Relaxed structures from a DFT study of As on Ga's site near the interface of HfO2 on GaAs(110)

They can include metastable forms and reference structures, such as a clean host or a free molecule. Learned potentials proposed many of the starting structures, and made any amorphous part.

A periodic cell (As49Ga47H4Hf39O78, charge -3, net moment 1 μB), relaxed in r2SCAN:
217
Lattice="11.3358 0 0 0 12.0234 0 -0.0142 0.5917 27.5038" pbc="T T T"
Ga 8.104 2.289 0.084
As 3.646 10.603 0.162
As 1.264 0.123 0.283
As 6.784 4.397 0.302
As 7.096 8.352 0.263
H 2.517 9.493 0.318
Ga 2.755 2.068 0.384
As 1.349 4.071 0.441
Ga 8.673 10.201 0.455
As 1.093 8.046 0.563
Ga 2.513 6.149 0.7
Ga 8.237 6.294 0.765
Ga 5.879 0.213 2.196
As 9.786 2.218 2.159
Ga 0.009 0.262 2.33
Ga 5.84 8.261 2.34
As 4.274 2.119 2.36
Ga 5.542 4.224 2.385
Ga 11.26 4.154 2.398
As 4.271 6.31 2.408
As 4.42 10.256 2.425
As 9.936 10.303 2.537
As 9.891 6.194 2.558
Ga 11.227 8.264 2.594
Ga 8.513 2.231 4.274
Ga 2.809 10.264 4.34
As 1.399 0.249 4.395
As 7.111 0.227 4.352
Ga 2.899 2.185 4.388
As 1.449 4.195 4.359
As 7.027 4.195 4.391
Ga 2.852 6.237 4.41
Ga 8.464 6.177 4.509
As 1.425 8.231 4.49
As 7.104 8.218 4.456
Ga 8.492 10.245 4.476
Ga 5.68 0.208 6.337
As 9.926 2.227 6.323
Ga 0.012 0.221 6.428
As 4.255 2.198 6.442
Ga 0.048 4.207 6.369
Ga 5.67 4.201 6.424
As 4.262 6.217 6.442
Ga 5.668 8.234 6.42
As 4.238 10.237 6.372
As 9.937 6.198 6.469
Ga 0.013 8.219 6.489
As 9.94 10.229 6.473
As 7.107 0.186 8.346
Ga 8.515 2.21 8.337
As 1.466 4.212 8.37
As 7.081 4.205 8.443
As 7.088 8.228 8.439
Ga 2.842 10.236 8.41
As 1.405 0.203 8.477
Ga 2.85 2.184 8.453
Ga 2.876 6.218 8.468
Ga 8.512 6.211 8.458
As 1.444 8.207 8.488
Ga 8.544 10.212 8.483
As 9.979 2.22 10.324
Ga 5.682 12.208 10.335
Ga 0.071 4.215 10.355
Ga 5.636 4.193 10.446
Ga 5.658 8.25 10.432
As 4.202 10.234 10.446
As 4.239 2.169 10.476
As 4.262 6.227 10.508
As 9.936 6.191 10.456
Ga 0.064 8.166 10.525
As 9.994 10.178 10.506
Ga 0.031 12.223 10.544
As 7.287 12.204 12.2
Ga 8.523 2.29 12.263
As 1.525 4.182 12.323
Ga 8.395 6.216 12.373
As 7.034 8.237 12.435
As 7.033 4.195 12.452
Ga 8.575 10.138 12.508
Ga 2.761 10.231 12.499
Ga 2.913 2.136 12.587
Ga 2.972 6.16 12.647
As 1.451 8.137 12.58
As 1.359 12.239 12.658
Ga 5.728 12.129 13.972
As 10.039 2.344 14.22
Ga 0.006 4.51 14.162
As 9.658 6.228 14.436
Ga 11.162 8.188 14.446
As 4.205 10.247 14.396
Ga 5.66 8.241 14.495
As 4.339 2.064 14.577
Ga 5.684 4.161 14.554
As 4.295 6.194 14.741
As 9.773 10.195 14.704
Ga 11.12 12.222 14.692
H 8.984 2.447 15.298
O 1.234 5.12 15.364
O 6.605 11.739 15.584
H 6.651 8.434 15.678
O 6.989 4.11 15.991
O 0.399 8.004 16.312
O 0.075 0.653 16.562
Hf 4.374 11.915 16.651
Hf 8.3 5.591 16.779
Hf 1.568 6.258 16.84
O 8.631 7.932 17.233
O 9.038 3.786 17.349
Hf 10.268 9.08 17.384
Hf 7.27 11.593 17.411
O 3.059 1.165 17.506
O 5.821 1.156 17.497
O 6.496 6.295 17.469
O 2.801 10.735 17.513
O 5.424 10.431 17.622
O 8.463 1.31 17.662
Hf 6.882 2.842 17.67
O 3.24 7.499 17.678
Hf 10.335 2.247 17.772
O 2.844 4.905 17.769
O 5.035 3.763 17.88
O 0.164 5.486 17.941
O 9.014 10.657 17.985
Hf 4.612 5.92 18.086
Hf 1.277 12.104 18.133
O 1.028 2.369 18.274
Hf 3.154 2.981 18.44
Hf 3.803 9.318 18.548
O 0.286 10.222 18.566
O 8.691 5.959 18.739
Hf 7.423 7.624 18.936
O 10.587 7.878 19.049
O 10.748 0.756 19.203
O 5.285 7.81 19.25
O 7.126 11.817 19.503
Hf 10.541 5.853 19.6
O 7.11 3.215 19.683
O 10.399 3.382 19.68
Hf 9.182 11.588 19.893
O 4.894 5.252 20.027
O 2.351 9.127 19.992
O 7.675 9.299 19.993
O 1.953 0.64 20.061
O 4.381 2.08 20.064
O 2.216 3.652 20.114
O 4.46 10.758 20.07
Hf 0.289 8.984 20.355
Hf 0.668 2.279 20.541
O 7.225 6.762 20.761
O 0.688 6.403 20.89
Hf 6.361 10.581 20.866
O 8.926 1.335 20.954
Hf 8.739 3.376 20.954
O 10.375 10.398 21.018
Hf 5.463 3.464 21.062
Hf 3.688 12.435 21.111
O 9.43 5.245 21.203
Hf 5.261 6.864 21.266
O 3.277 6.964 21.413
Hf 2.192 5.132 21.578
O 10.003 7.939 21.77
O 5.266 8.906 21.879
O 8.162 11.167 21.903
Hf 3.034 8.973 22.016
O 0.805 3.662 22.123
O 7.177 4.343 22.092
O 11.297 1.314 22.211
O 3.96 4.222 22.278
O 1.084 8.771 22.293
O 5.473 11.808 22.301
O 2.839 10.957 22.357
Hf 8.156 6.245 22.532
O 3.137 1.479 22.713
O 5.79 2.416 22.753
Hf 9.205 9.551 22.77
Hf 9.407 0.798 22.938
O 9.237 2.973 22.933
O 5.808 6.55 23.186
Hf 0.071 7.217 23.203
O 7.748 8.161 23.162
O 1.643 5.899 23.371
O 9.873 5.98 23.622
O 10.18 11.113 23.737
Hf 0.473 2.596 23.894
O 3.504 8.388 23.875
Hf 5.852 8.751 23.948
Hf 4.105 3.022 24.041
Hf 7.413 3.187 23.969
O 7.702 1.147 24.09
Hf 2.998 11.857 24.152
Hf 6.113 11.971 24.222
O 10.326 8.684 24.273
O 7.148 10.281 24.261
O 7.679 5.346 24.458
O 2.201 3.365 24.605
O 1.409 0.858 24.651
O 4.601 10.442 24.714
O 4.482 1.058 24.827
O 10.362 1.355 24.784
O 3.883 5.096 24.89
O 11.294 4.23 25.039
O 5.806 3.614 25.057
Hf 5.69 5.757 25.183
O 1.784 10.381 25.192
Hf 1.896 5.382 25.315
O 0.447 6.976 25.299
Hf 9.587 5.127 25.424
Hf 11.265 11.674 25.404
O 5.469 7.718 25.579
O 8.642 3.392 25.793
Hf 3.21 8.981 25.767
Hf 10.547 8.325 26.225
O 2.918 7.047 26.322
O 10.099 10.359 26.576
H 3.75 2.768 26.692
O 9.411 6.737 26.662
As 7.075 0.657 27.48

A periodic cell (As49Ga47H4Hf39O78, charge -4), relaxed in r2SCAN:
217
Lattice="11.3358 0 0 0 12.0234 0 -0.0142 0.5917 27.5038" pbc="T T T"
Ga 8.125 2.249 0.1
As 1.164 0.087 0.286
Ga 2.646 2.003 0.336
As 6.865 4.389 0.293
As 7.214 8.27 0.297
As 1.341 4.116 0.445
Ga 8.68 10.194 0.492
As 1.263 8.25 0.629
Ga 2.509 6.194 0.759
Ga 8.381 6.25 0.775
Ga 5.79 0.136 2.11
As 9.748 2.217 2.194
As 4.35 10.147 2.238
Ga 11.296 0.281 2.294
As 4.249 2.094 2.294
Ga 5.864 8.225 2.334
Ga 11.275 4.109 2.404
Ga 5.557 4.185 2.358
As 4.302 6.272 2.428
As 9.949 6.154 2.603
Ga 11.237 8.24 2.566
As 9.946 10.288 2.563
Ga 2.801 10.212 4.226
As 1.402 0.216 4.348
As 7.058 0.181 4.294
Ga 8.465 2.197 4.276
Ga 2.917 2.141 4.354
As 1.468 4.15 4.362
As 7.016 4.174 4.394
Ga 2.867 6.198 4.41
Ga 8.466 6.15 4.511
As 1.427 8.187 4.478
As 7.112 8.189 4.458
Ga 8.478 10.225 4.471
Ga 5.675 0.172 6.307
As 9.918 2.185 6.309
As 4.222 10.21 6.309
Ga 0.03 0.191 6.395
As 4.26 2.169 6.427
Ga 0.046 4.168 6.355
Ga 5.662 4.181 6.421
Ga 5.663 8.215 6.407
As 4.259 6.196 6.455
As 9.941 6.167 6.471
Ga 0.012 8.195 6.474
As 9.94 10.208 6.466
Ga 8.518 2.181 8.326
As 7.102 12.183 8.328
Ga 2.852 2.163 8.435
As 1.461 4.187 8.366
As 7.084 4.181 8.439
As 7.087 8.21 8.432
Ga 2.844 10.215 8.369
As 1.406 0.182 8.463
Ga 2.868 6.2 8.467
Ga 8.512 6.19 8.454
As 1.439 8.191 8.483
Ga 8.548 10.193 8.476
As 9.977 2.201 10.32
Ga 5.681 12.191 10.319
Ga 0.071 4.198 10.354
Ga 5.638 4.177 10.441
Ga 5.659 8.237 10.424
As 4.198 10.218 10.423
As 4.238 2.154 10.467
As 4.261 6.212 10.506
As 9.935 6.177 10.456
Ga 0.065 8.154 10.524
As 9.993 10.165 10.506
Ga 0.037 12.207 10.535
As 7.281 12.193 12.193
Ga 8.522 2.277 12.259
As 1.524 4.174 12.327
Ga 8.396 6.208 12.374
As 7.032 8.23 12.433
As 7.032 4.186 12.452
Ga 8.577 10.132 12.508
Ga 2.764 10.222 12.488
Ga 2.914 2.125 12.58
Ga 2.974 6.153 12.644
As 1.449 8.13 12.584
As 1.358 12.229 12.657
Ga 5.729 12.119 13.973
As 10.035 2.341 14.217
Ga 0.005 4.508 14.168
As 9.657 6.226 14.439
As 4.2 10.242 14.394
Ga 5.656 8.236 14.493
Ga 11.159 8.189 14.457
As 4.342 2.058 14.569
Ga 5.687 4.159 14.559
As 4.291 6.188 14.74
As 9.769 10.193 14.708
Ga 11.116 12.221 14.701
H 8.981 2.443 15.295
O 1.217 5.12 15.385
O 6.608 11.737 15.582
H 6.647 8.427 15.678
O 6.989 4.114 15.994
O 0.391 8.015 16.325
O 0.069 0.662 16.567
Hf 4.363 11.926 16.656
Hf 8.305 5.602 16.794
Hf 1.568 6.269 16.853
O 8.636 7.913 17.239
O 9.049 3.798 17.342
Hf 10.259 9.086 17.407
Hf 7.264 11.6 17.416
O 3.052 1.179 17.508
O 5.812 1.166 17.489
O 6.496 6.29 17.477
O 2.791 10.745 17.518
O 5.41 10.445 17.625
O 8.453 1.321 17.663
Hf 6.873 2.85 17.674
O 3.234 7.507 17.677
Hf 10.331 2.259 17.783
O 2.843 4.916 17.774
O 5.025 3.768 17.884
O 0.173 5.528 17.977
O 9.011 10.67 17.985
Hf 4.611 5.929 18.097
Hf 1.27 12.116 18.146
O 1.02 2.387 18.273
Hf 3.142 2.992 18.457
Hf 3.792 9.326 18.556
O 0.277 10.24 18.577
O 8.692 5.949 18.762
Hf 7.417 7.618 18.955
O 10.558 7.909 19.087
O 10.738 0.777 19.21
O 5.283 7.817 19.245
O 7.106 11.825 19.498
Hf 10.54 5.882 19.633
O 7.109 3.228 19.68
O 10.394 3.411 19.687
Hf 9.164 11.612 19.909
O 4.905 5.266 20.028
O 2.336 9.129 19.999
O 7.669 9.31 19.96
O 1.946 0.663 20.061
O 4.364 2.096 20.068
O 2.194 3.685 20.119
O 4.43 10.741 20.083
Hf 0.265 9.03 20.391
Hf 0.659 2.3 20.554
O 7.231 6.775 20.782
O 0.676 6.449 20.924
Hf 6.35 10.574 20.857
O 8.917 1.362 20.958
Hf 8.736 3.406 20.964
O 10.378 10.465 21.047
Hf 5.456 3.479 21.062
Hf 3.68 12.447 21.137
O 9.446 5.276 21.255
Hf 5.262 6.866 21.293
O 3.273 6.974 21.417
Hf 2.174 5.155 21.605
O 10.014 8.015 21.8
O 5.261 8.906 21.883
O 8.136 11.171 21.884
Hf 3.06 9.005 22.003
O 0.778 3.69 22.124
O 7.172 4.349 22.09
O 11.304 1.339 22.223
O 5.474 11.846 22.247
O 3.939 4.221 22.26
O 1.104 8.825 22.305
O 2.825 10.98 22.374
Hf 8.16 6.264 22.575
O 3.112 1.487 22.725
O 5.77 2.427 22.748
Hf 9.154 9.587 22.842
Hf 9.415 0.818 22.948
O 9.236 3.007 22.936
O 5.806 6.513 23.183
Hf 0.084 7.299 23.211
O 7.714 8.17 23.152
O 1.592 5.907 23.397
O 9.885 6.081 23.726
O 10.099 11.147 23.809
Hf 0.447 2.651 23.91
O 3.508 8.332 23.871
Hf 4.094 3.016 24.04
Hf 7.402 3.173 23.969
Hf 5.809 8.761 24
O 7.687 1.148 24.058
O 7.138 10.292 24.247
Hf 2.949 11.855 24.198
Hf 6.078 11.976 24.181
O 10.264 8.68 24.327
O 7.681 5.327 24.46
O 2.187 3.411 24.602
O 4.573 10.469 24.59
O 1.396 0.936 24.691
O 4.468 1.067 24.812
O 10.339 1.429 24.757
O 3.898 5.086 24.826
O 5.801 3.581 25.068
O 11.296 4.334 25.066
O 1.583 10.41 25.088
Hf 5.711 5.735 25.196
O 0.894 7.472 25.235
Hf 1.967 5.406 25.327
Hf 9.545 5.11 25.474
Hf 11.254 11.772 25.48
O 5.691 7.659 25.585
Hf 2.769 8.786 25.687
O 8.628 3.353 25.791
Hf 10.67 8.432 26.27
O 3.089 6.903 26.415
O 10.115 10.379 26.621
H 3.67 2.753 26.665
O 9.644 6.746 26.675
H 5.373 10.308 27.159
As 3.918 10.743 27.312
As 7.09 0.639 27.456

A periodic cell (As49Ga47H4Hf39O78, charge -4), relaxed in r2SCAN:
217
Lattice="11.3358 0 0 0 12.0234 0 -0.0142 0.5917 27.5038" pbc="T T T"
Ga 8.084 2.258 0.075
As 3.393 10.84 0.139
As 7.164 8.357 0.247
As 1.311 0.129 0.333
As 6.802 4.382 0.309
Ga 2.748 2.119 0.394
As 1.329 4.117 0.437
As 1.199 8.198 0.534
Ga 8.711 10.208 0.471
Ga 2.504 6.209 0.667
Ga 8.259 6.285 0.766
Ga 5.781 0.167 2.13
As 9.807 2.199 2.153
Ga 5.729 8.298 2.212
As 4.258 10.28 2.341
Ga 0.033 0.252 2.391
As 4.268 2.134 2.356
Ga 5.544 4.226 2.383
Ga 11.26 4.158 2.393
As 4.255 6.295 2.388
Ga 11.278 8.271 2.547
As 9.917 6.208 2.553
As 9.961 10.302 2.559
As 7.078 0.216 4.304
Ga 8.504 2.206 4.254
As 1.422 0.251 4.439
Ga 2.908 2.196 4.39
As 1.449 4.197 4.359
As 7.047 4.2 4.376
Ga 2.861 6.237 4.4
As 7.04 8.243 4.376
Ga 2.817 10.254 4.358
Ga 8.444 6.221 4.474
As 1.428 8.227 4.489
Ga 8.467 10.24 4.462
Ga 5.692 0.206 6.32
As 9.914 2.223 6.315
Ga 0.002 0.221 6.438
As 4.27 2.202 6.442
Ga 0.032 4.212 6.353
Ga 5.686 4.205 6.41
As 4.271 6.217 6.436
Ga 5.679 8.236 6.392
As 4.246 10.238 6.383
As 9.915 6.208 6.452
Ga 0.004 8.218 6.477
As 9.928 10.227 6.464
As 7.107 0.186 8.344
Ga 8.515 2.21 8.335
Ga 2.851 2.189 8.443
As 1.459 4.215 8.358
As 7.083 4.208 8.442
As 7.088 8.23 8.427
Ga 2.845 10.237 8.411
As 1.406 0.204 8.482
Ga 2.878 6.218 8.457
Ga 8.513 6.215 8.453
As 1.443 8.208 8.48
Ga 8.546 10.213 8.48
As 9.981 2.22 10.324
Ga 5.683 12.21 10.334
Ga 0.075 4.215 10.351
Ga 5.638 4.194 10.444
Ga 5.66 8.25 10.421
As 4.237 2.171 10.474
As 4.26 6.228 10.504
As 9.939 6.192 10.452
Ga 0.069 8.168 10.522
As 4.202 10.234 10.45
As 9.996 10.18 10.506
Ga 0.037 12.224 10.55
As 7.285 12.206 12.206
Ga 8.528 2.289 12.265
As 1.528 4.183 12.321
Ga 8.399 6.216 12.37
As 7.038 8.239 12.426
As 7.034 4.195 12.451
Ga 8.58 10.141 12.509
Ga 2.766 10.231 12.506
Ga 2.919 2.136 12.591
Ga 2.975 6.162 12.648
As 1.451 8.138 12.584
As 1.362 12.239 12.667
Ga 5.734 12.129 13.989
As 10.045 2.343 14.224
Ga 0.009 4.515 14.162
As 9.656 6.226 14.437
As 4.21 10.245 14.402
Ga 5.669 8.24 14.49
Ga 11.159 8.187 14.452
As 4.342 2.066 14.582
Ga 5.688 4.162 14.559
As 4.3 6.197 14.74
As 9.769 10.193 14.709
Ga 11.12 12.216 14.705
H 8.988 2.451 15.298
O 1.245 5.138 15.348
O 6.61 11.736 15.598
H 6.669 8.428 15.666
O 6.988 4.106 15.991
O 0.399 8.003 16.313
O 0.08 0.634 16.569
Hf 4.38 11.898 16.673
Hf 8.301 5.589 16.789
Hf 1.567 6.254 16.847
O 8.635 7.922 17.234
O 9.036 3.776 17.35
Hf 10.277 9.069 17.406
Hf 7.271 11.581 17.434
O 5.82 1.146 17.514
O 3.059 1.155 17.51
O 6.496 6.289 17.474
O 2.811 10.723 17.536
O 5.432 10.419 17.628
O 8.462 1.301 17.661
Hf 6.883 2.834 17.673
O 3.224 7.494 17.707
Hf 10.334 2.234 17.785
O 2.844 4.895 17.757
O 5.034 3.758 17.887
O 0.146 5.475 17.918
O 9.021 10.643 17.998
Hf 4.608 5.92 18.09
Hf 1.282 12.09 18.15
O 1.027 2.353 18.276
Hf 3.153 2.971 18.448
Hf 3.804 9.316 18.601
O 0.307 10.197 18.577
O 8.695 5.953 18.741
Hf 7.426 7.626 18.945
O 10.579 7.868 19.061
O 10.75 0.737 19.209
O 5.292 7.82 19.241
O 7.137 11.799 19.52
Hf 10.545 5.833 19.597
O 7.112 3.211 19.675
O 10.401 3.371 19.675
Hf 9.188 11.562 19.915
O 4.872 5.271 20.025
O 7.669 9.289 20.018
O 1.961 0.635 20.07
O 4.372 2.083 20.069
O 2.202 3.659 20.107
O 2.378 9.134 20.053
O 4.492 10.798 20.062
Hf 0.318 8.942 20.377
Hf 0.671 2.27 20.55
O 7.221 6.734 20.746
O 0.718 6.432 20.826
Hf 6.357 10.581 20.911
O 8.931 1.326 20.954
Hf 8.74 3.365 20.956
O 10.38 10.351 21.018
Hf 5.452 3.48 21.053
Hf 3.696 12.429 21.138
O 9.445 5.233 21.207
Hf 5.26 6.891 21.27
O 3.278 6.961 21.467
Hf 2.181 5.137 21.582
O 9.987 7.907 21.804
O 5.245 8.911 21.881
O 8.179 11.161 21.909
O 0.787 3.671 22.114
O 7.184 4.325 22.075
Hf 3.023 8.935 22.147
O 11.296 1.311 22.213
O 3.934 4.209 22.258
O 1.063 8.755 22.339
O 2.861 10.943 22.379
O 5.474 11.796 22.355
Hf 8.151 6.241 22.53
O 3.11 1.479 22.718
O 5.768 2.426 22.73
Hf 9.184 9.53 22.78
Hf 9.399 0.789 22.946
O 9.234 2.962 22.935
O 7.71 8.156 23.124
O 5.806 6.5 23.157
Hf 0.038 7.225 23.263
O 1.612 5.911 23.372
O 9.857 5.969 23.647
O 10.18 11.098 23.727
Hf 0.456 2.609 23.898
Hf 7.395 3.159 23.95
Hf 4.086 3.018 24.034
O 3.59 8.415 23.968
Hf 5.822 8.735 24.003
O 7.68 1.127 24.074
Hf 2.968 11.864 24.178
O 10.262 8.674 24.322
O 7.133 10.266 24.272
Hf 6.089 11.948 24.314
O 7.678 5.301 24.439
O 2.187 3.394 24.589
O 1.407 0.915 24.685
O 4.455 1.079 24.83
O 10.353 1.349 24.774
O 4.583 10.474 24.842
O 3.89 5.087 24.86
O 5.802 3.562 25.061
O 11.278 4.234 25.053
O 1.669 10.443 25.115
Hf 5.715 5.709 25.169
Hf 1.917 5.407 25.317
O 0.467 7.019 25.321
Hf 9.564 5.097 25.443
Hf 11.271 11.646 25.373
O 5.732 7.625 25.582
O 8.627 3.357 25.795
Hf 3.142 9.06 25.956
O 2.937 7.026 26.3
Hf 10.558 8.328 26.272
O 10.119 10.38 26.589
H 3.722 2.827 26.688
O 9.449 6.708 26.686
H 4.34 9.061 27.351
As 7.067 0.621 27.459

A periodic cell (As49Ga47H4Hf39O78, charge -4), relaxed in r2SCAN:
217
Lattice="11.3358 0 0 0 12.0234 0 -0.0142 0.5917 27.5038" pbc="T T T"
Ga 8.142 2.237 0.082
As 1.191 0.042 0.292
Ga 2.631 1.99 0.324
As 6.818 4.354 0.291
As 1.338 4.12 0.431
Ga 8.732 10.331 0.416
As 1.28 8.293 0.561
Ga 2.494 6.223 0.702
As 7.344 8.303 0.708
Ga 8.377 6.128 0.787
Ga 5.76 0.129 2.126
As 9.749 2.239 2.192
As 4.263 10.2 2.184
Ga 11.302 0.303 2.28
As 4.228 2.1 2.297
Ga 11.287 4.125 2.4
Ga 5.535 4.187 2.374
As 4.253 6.264 2.423
Ga 5.683 8.281 2.523
Ga 11.265 8.283 2.52
As 9.928 10.307 2.537
As 9.963 6.182 2.595
Ga 2.79 10.245 4.228
As 7.05 0.202 4.292
Ga 8.463 2.214 4.275
As 1.37 0.233 4.362
Ga 2.896 2.147 4.358
As 1.453 4.159 4.372
As 7.01 4.191 4.393
Ga 2.832 6.21 4.414
Ga 8.465 6.167 4.508
As 1.408 8.213 4.47
As 7.103 8.206 4.512
Ga 8.466 10.248 4.465
Ga 5.664 0.184 6.31
As 9.897 2.202 6.319
As 4.205 10.227 6.321
Ga 0.011 0.211 6.405
As 4.249 2.182 6.425
Ga 0.029 4.178 6.362
Ga 5.649 4.198 6.421
As 4.243 6.213 6.452
As 9.927 6.179 6.474
Ga -0.003 8.206 6.466
Ga 5.645 8.235 6.45
As 9.928 10.222 6.46
Ga 8.5 2.194 8.334
As 7.091 12.194 8.331
Ga 2.844 2.173 8.436
As 1.452 4.197 8.367
As 7.066 4.193 8.441
Ga 2.836 10.228 8.379
As 1.395 0.194 8.467
Ga 2.856 6.211 8.468
Ga 8.498 6.198 8.458
As 1.428 8.203 8.475
As 7.078 8.22 8.456
Ga 8.537 10.204 8.475
As 9.967 2.21 10.323
Ga 5.673 12.198 10.324
Ga 0.063 4.205 10.355
Ga 5.626 4.186 10.445
Ga 5.647 8.246 10.443
As 4.188 10.227 10.433
As 4.23 2.161 10.468
As 4.249 6.221 10.509
As 9.928 6.184 10.454
Ga 0.057 8.162 10.518
As 9.986 10.174 10.502
Ga 0.029 12.217 10.539
As 7.275 12.199 12.196
Ga 8.516 2.283 12.264
As 1.519 4.176 12.324
Ga 8.39 6.213 12.374
As 7.028 8.236 12.443
As 7.026 4.191 12.451
Ga 8.572 10.138 12.508
Ga 2.756 10.227 12.494
Ga 2.911 2.13 12.584
Ga 2.965 6.157 12.648
As 1.442 8.134 12.579
As 1.352 12.235 12.658
Ga 5.723 12.125 13.977
As 10.033 2.34 14.22
Ga 0.002 4.508 14.165
As 9.655 6.226 14.435
As 4.196 10.245 14.395
Ga 5.653 8.241 14.501
Ga 11.156 8.188 14.452
As 4.336 2.063 14.575
Ga 5.684 4.16 14.559
As 4.289 6.193 14.742
As 9.766 10.194 14.706
Ga 11.117 12.218 14.702
H 8.979 2.446 15.297
O 1.224 5.122 15.368
O 6.603 11.733 15.585
H 6.64 8.434 15.688
O 6.992 4.108 15.988
O 0.399 8.009 16.313
O 0.081 0.647 16.564
Hf 4.377 11.907 16.663
Hf 8.308 5.593 16.787
Hf 1.573 6.259 16.847
O 8.644 7.92 17.232
O 9.049 3.787 17.34
Hf 10.276 9.079 17.403
Hf 7.275 11.59 17.417
O 3.062 1.163 17.507
O 5.822 1.154 17.497
O 6.501 6.287 17.47
O 2.806 10.731 17.525
O 5.427 10.429 17.626
O 8.464 1.311 17.651
Hf 6.884 2.839 17.668
O 3.231 7.499 17.694
Hf 10.34 2.247 17.779
O 2.85 4.902 17.759
O 5.036 3.76 17.881
O 0.172 5.501 17.955
O 9.027 10.661 17.984
Hf 4.613 5.923 18.087
Hf 1.284 12.103 18.147
O 1.03 2.369 18.269
Hf 3.157 2.976 18.448
Hf 3.803 9.322 18.58
O 0.301 10.22 18.577
O 8.702 5.953 18.745
Hf 7.426 7.623 18.939
O 10.587 7.89 19.066
O 10.749 0.757 19.205
O 5.292 7.816 19.237
O 7.131 11.816 19.5
Hf 10.548 5.865 19.616
O 7.116 3.219 19.671
O 10.402 3.392 19.677
Hf 9.182 11.589 19.906
O 4.888 5.266 20.02
O 2.369 9.136 20.033
O 7.678 9.304 19.97
O 1.96 0.649 20.066
O 4.372 2.085 20.07
O 2.207 3.667 20.107
O 4.465 10.779 20.067
Hf 0.303 8.989 20.382
Hf 0.671 2.284 20.548
O 7.23 6.755 20.753
O 8.928 1.344 20.949
O 0.7 6.438 20.886
Hf 6.36 10.578 20.87
Hf 8.743 3.387 20.952
O 10.392 10.417 21.032
Hf 5.459 3.476 21.052
O 9.448 5.258 21.23
Hf 3.69 12.434 21.151
Hf 5.264 6.879 21.269
O 3.282 6.971 21.427
Hf 2.195 5.143 21.58
O 10.027 7.965 21.776
O 5.261 8.909 21.868
O 8.158 11.158 21.896
O 0.792 3.68 22.111
O 7.179 4.342 22.074
Hf 3.053 8.976 22.085
O 11.308 1.327 22.215
O 3.947 4.216 22.259
O 1.095 8.791 22.324
O 5.491 11.824 22.288
O 2.847 10.967 22.388
Hf 8.156 6.26 22.543
O 3.116 1.483 22.738
O 5.775 2.43 22.735
Hf 9.206 9.564 22.788
Hf 9.415 0.805 22.942
O 9.236 2.991 22.924
O 7.726 8.189 23.1
O 5.821 6.518 23.164
Hf 0.084 7.243 23.212
O 1.626 5.893 23.368
O 9.868 6.044 23.683
O 10.124 11.131 23.781
Hf 0.462 2.639 23.9
Hf 7.403 3.167 23.947
O 3.566 8.314 23.912
Hf 4.095 3.018 24.038
Hf 5.835 8.742 23.984
O 7.684 1.137 24.055
Hf 2.956 11.865 24.219
Hf 6.088 11.959 24.237
O 10.28 8.673 24.303
O 7.124 10.271 24.317
O 7.688 5.313 24.438
O 2.195 3.412 24.596
O 4.548 10.438 24.607
O 1.399 0.934 24.707
O 10.344 1.408 24.748
O 4.481 1.073 24.82
O 3.908 5.099 24.838
O 11.292 4.301 25.04
O 5.812 3.58 25.061
O 1.582 10.396 25.055
Hf 5.729 5.721 25.174
Hf 1.962 5.43 25.317
O 0.688 7.207 25.266
Hf 9.562 5.107 25.448
Hf 11.26 11.744 25.452
O 5.848 7.645 25.587
O 8.64 3.365 25.784
Hf 2.938 8.97 25.768
Hf 10.655 8.379 26.236
O 3.06 6.991 26.37
O 10.077 10.362 26.592
H 3.673 2.753 26.671
O 9.54 6.758 26.673
H 6.435 8.772 27.024
As 4.26 10.688 27.238
As 7.032 0.647 27.422
